Computed values

HSE06 ΔSCF on r2SCAN+rVV10 geometries gives an O atom (bonded to Ru; one of 2 alike) of intact adsorbed RuO4 on hydroxylated monoclinic HfO2(-111), with 2.3 terminal OH, 2.3 bridging OH and 2.3 H2O per nm² (coverage 0.76 per nm²) (remark: its lab check passed, but had no case like this; a bond of the surface opens; less sure, as electrons probably drifted into a level that the hole pulls down) an O 1s BE (vs. E_vac of the adsorbate-free surface, one-point calibration to experiment) of 536.24 eV and an O 1s binding energy shift relative to the substrate peak of 1.51 eV.

PBEsol ΔSCF on r2SCAN+rVV10 geometries predicts that a surface O atom (bonded to 3 Al, and to Ti of the adsorbate; 0.5 Å below the adsorbate-free surface's top heavy atom) beside intact adsorbed TiCl4 on clean surface of Al₂O₃ in the amorphous phase (at a coverage of 0.90/nm²) (remark: its lab check passed, but had no case like this; one small patch, and a learned potential made the glass; at best metastable, as a reacted form is lower) has an O 1s BE (vs. E_vac of the adsorbate-free surface, one-point calibration to experiment) of 537.02 eV and an O 1s binding energy shift relative to the substrate peak of 0.13 eV.

r2SCAN ΔSCF on r2SCAN+rVV10 geometries gives a surface O atom (bonded to H and Si, and to Al of the adsorbate; 0.1 Å below the adsorbate-free surface's top heavy atom) beside the adsorbed product of the step O-AlEt2* + O3 → O-AlEt(CH2CH2-OOOH)* (earlier: AlEt3 monomer binds at O-H and loses Et as C2H6) on (101) face of alpha-cristobalite SiO₂ carrying 4.9 hydroxyls per square nanometre as single silanols (at a coverage of 0.61/nm²) (remark: its lab check passed, but had no case like this; the product may have lower forms) an O 1s BE (vs. E_vac of the adsorbate-free surface, one-point calibration to experiment) of 539.82 eV, an O 1s binding energy shift relative to the substrate peak of 1.85 eV, an initial-state contribution to the O 1s core-level shift relative to the substrate peak of 1.59 eV and an O 1s core-level shift from the substrate line (final-state part only) of 0.26 eV.

HSE06 ΔSCF on r2SCAN+rVV10 geometries gives a surface O atom (bonded to H and Zn, and to Si of the adsorbate; donating an H bond to O; 0.7 Å above the adsorbate-free surface's top heavy atom) beside intact adsorbed SiH2Cl2 on hydroxylated w-ZnO(0001) with a bridging OH coverage of 5.6 nm⁻² (at a coverage of 0.92/nm²) (remark: its lab check passed, but had no case like this; the slab has an unscreened polarization field; the slab's own field lowers the top's lines by roughly 0.2 eV against the substrate's; at best metastable, as a reacted form is lower; a bond of the surface opens) an O 1s BE (vs. E_vac of the adsorbate-free surface, one-point calibration to experiment) of 534.83 eV and an O 1s binding energy shift relative to the substrate peak of 1.71 eV.

PBEsol ΔSCF on r2SCAN+rVV10 geometries predicts that a surface O atom (bonded to 3 La, and to Zr of the adsorbate; 0.4 Å below the adsorbate-free surface's top heavy atom) beside the adsorbed product of the step O-Zr(C5H5)(NMe2)2* + H2O → O-Zr(C5H5)(NMe2)(OH)* + HNMe2 (earlier: ZrCp(NMe2)3 binds at O-H and loses NMe2 as HNMe2) on hexagonal La₂O₃(0001) hydroxylated to 10.0 OH groups/nm² (at a coverage of 0.83/nm²) (remark: its lab check passed, but had no case like this; one of several forms of this termination; the surface is metastable, as it has a lower form; the product may have lower forms; a little less sure, as it converged slowly) has an O 1s BE (vs. E_vac of the adsorbate-free surface, one-point calibration to experiment) of 532.51 eV.

HSE06 ΔSCF on r2SCAN+rVV10 geometries predicts that an O atom (bonded to C and Al, and to Zr of the surface) of intact adsorbed AlMe2(OiPr) on hydroxylated monoclinic ZrO2(-111), with 4.5 bridging OH per nm² (coverage 0.75 per nm²) (remark: its lab check passed, but had no case like this; a bond of the surface opens) has an O 1s BE (vs. E_vac of the adsorbate-free surface, one-point calibration to experiment) of 536.16 eV and an O 1s binding energy shift relative to the substrate peak of 1.52 eV.

PBEsol ΔSCF on r2SCAN+rVV10 geometries gives an O atom (in CH4GaO; bonded to H and Ga; accepting an H bond from O) of the adsorbed product of the step O-GaMe2* + H2O → O-GaMe(OH)* + CH4 (earlier: GaMe3 binds at O-H and loses Me as CH4) on hydroxyl-terminated bixbyite In₂O₃(111) with 3.4 bridging OH groups per square nanometer (at a coverage of 0.56/nm²) (remark: its lab check passed, but had no case like this; the product may have lower forms) an O 1s BE (vs. E_vac of the adsorbate-free surface, one-point calibration to experiment) of 536.14 eV and an O 1s binding energy shift relative to the substrate peak of 2.08 eV.

r2SCAN ΔSCF on r2SCAN+rVV10 geometries predicts that an O atom (bonded to C and Si, and to Si of the surface; O-C 1.45 Å, O-Si 1.99 Å, O-surface Si 1.65 Å) of intact adsorbed Si(OEt)4 on bare (0001) β-Si₃N₄ (at a coverage of 0.67/nm²) (remark: its lab check passed, but had no case like this; the surface is metastable, as it has a lower form; partly dissociated, with a bond stretched by over 18%) has an O 1s BE (vs. E_vac of the adsorbate-free surface, one-point calibration to experiment) of 538.57 eV.

HSE06 ΔSCF on r2SCAN+rVV10 geometries predicts that a surface O atom (bonded to Si, and to Si of the adsorbate; 0.1 Å below the adsorbate-free surface's top heavy atom; one of 2 alike) beside the adsorbed product of the step O-H* + O-SiH2Cl* → (O)2SiH2* + HCl (earlier: SiH2Cl2 binds at O-H and loses Cl as HCl) on (2×1)-reconstructed Si(100) surface with one Si–OH and one Si–H per dimer, all Si–OH on the same side of the row (at a coverage of 0.85/nm²) (remark: its lab check passed, but had no case like this; the surface is metastable, as it has a lower form; the product may have lower forms) has an O 1s BE (vs. E_vac of the adsorbate-free surface, one-point calibration to experiment) of 535.98 eV.

r2SCAN ΔSCF on r2SCAN+rVV10 geometries predicts that a surface O atom (bonded to Zn and Ga, and to Si of the adsorbate; 0.4 Å below the adsorbate-free surface's top heavy atom) beside reacted SiH2(NEt2)2 (turned into C8H23N2Si (with H from the slab, on Ga and O)) on a-InGaZnO₄ functionalized with OH at 6.9 groups/nm² (at a coverage of 0.43/nm²) (remark: its lab check passed, but had no case like this; one small patch, and a learned potential made the glass; the surface is metastable, as it has a lower form; other products may be lower) has an O 1s BE (vs. E_vac of the adsorbate-free surface, one-point calibration to experiment) of 535.81 eV, an O 1s binding energy shift relative to the substrate peak of 1.27 eV, an initial-state contribution to the O 1s core-level shift relative to the substrate peak of 0.45 eV and an O 1s core-level shift from the substrate line (final-state part only) of 0.82 eV.

HSE06 ΔSCF on r2SCAN+rVV10 geometries gives an O atom (in C2H7O3Ti; bonded to C and Ti) of the adsorbed product of the step O-Ti(OMe)3* + H2O → O-Ti(OH)(OMe)2* + MeOH (earlier: Ti(OMe)4 monomer binds at O-H and loses OMe as MeOH) on hydroxylated anatase TiO₂(001) surface (4.7 terminal OH/nm²) (at a coverage of 0.78/nm²) (remark: its lab check passed, but had no case like this; the real surface's full reconstruction is left out; the product may have lower forms) an O 1s BE (vs. E_vac of the adsorbate-free surface, one-point calibration to experiment) of 536.82 eV and an O 1s binding energy shift relative to the substrate peak of 1.06 eV.